crystal, symmetry, method, remark, result
TiW3P4, P-6m2, DFT (r2SCAN), -, decomposition energy (negative if stable) -21 meV per atom; density of states at the Fermi energy 0.32 per eV per atom
HgBe3F6, R3m, r2SCAN+rVV10, with spin-orbit coupling, decomposition energy (negative if stable) 71 meV per atom
CdZn2Sb3, P21/c, DFT (r2SCAN), -, decomposition energy (negative if stable) 13 meV per atom
CsAg3Hg2SnAs4Se12, P1, r2SCAN+rVV10, -, decomposition energy (negative if stable) 12 meV per atom
La16As2O16Te3Se2, Immm, r2SCAN+rVV10, -, decomposition energy (negative if stable) 27 meV per atom
FeNbO4 (iron orthoniobate), Pbcn, r2SCAN+U, -, decomposition energy (negative if stable) 11 meV per atom
BaS8, C2, DFT (r2SCAN), -, decomposition energy (negative if stable) 37 meV per atom
CuAlTe2 (copper aluminum telluride), I-42d, DFT (r2SCAN), -, decomposition energy (negative if stable) -35 meV per atom
HfPo2Te3, Cmcm, vdW-DF3-opt2, with spin-orbit coupling, decomposition energy (negative if stable) 72 meV per atom
RhH3, Cmcm, r2SCAN+rVV10, -, decomposition energy (negative if stable) 69 meV per atom; density of states at the Fermi energy 0.16 per eV per atom
TiNb5SnTe, Pmm2, r2SCAN+rVV10, with spin-orbit coupling, decomposition energy (negative if stable) 41 meV per atom
Sc10TaNb9O40, C2, DFT (r2SCAN), -, decomposition energy (negative if stable) 35 meV per atom